DFT results

Crystal & Case & Method & Remark & Result \\
\hline
single F-for-O substitution in an amorphous InGaZnO$_{4}$ model obtained by cooling at 270 K ps⁻¹ & Fermi level at the CB minimum, reservoirs ½F$_{2}$ and ½O$_{2}$ & HISS & a learned potential made the glass; not checked against measurements; some of its traps are shallow in r2SCAN, and may ionise in a larger cell & standard deviation of the formation energy over sites, charge state -1 0.59 eV \\
oxygen interstitial defect in amorphous In-Ga-Zn oxide of metal composition In:Ga:Zn = 4:1:1 & E$_{F}$ = E$_{CBM}$, μ = ½E(O$_{2}$) & DD-PBE0 & a learned potential made the glass; not checked against measurements, and a related check on crystals missed & standard deviation of the formation energy over sites, charge state 0 0.24 eV; standard deviation of the formation energy over sites, charge state -2 0.32 eV \\
Cl_i in a-Ga-Zn-O (Ga:Zn = 1:1) & E$_{F}$ = E$_{CBM}$, μ = ½E(Cl$_{2}$) & DD-PBE0 & a learned potential made the glass; not checked against measurements & standard deviation of the formation energy over sites, charge state -1 0.54 eV \\